| crystal | symmetry | method | remark | result | observed |
|---|---|---|---|---|---|
| PbBi$_2$O$_6$ | P$\bar{3}$1m | DFT (r2SCAN) | doubtful | calculated bandgap 0.70 eV | optical gap = 1.92 eV (PbSb2O6 type, diffuse reflectance) |
| C$_2$HgN$_2$S$_2$ | Cmce | HSE06+D3(BJ) | - | calculated bandgap 2.56 eV | - |
| CaRh2O6 | P-31m | SevenNet-0 (machine-learned potential) | - | bulk modulus K 84 GPa | - |
| CrV$_2$CN$_2$ | I4/mmm | DFT (r2SCAN) | not the ground state; doubtful | DOS within ~0.2 eV of E$_F$ 0.548 states/eV per atom; DOS spin polarization near E$_F$ -57.32 %; maximum local spin moment 2.386 μB | - |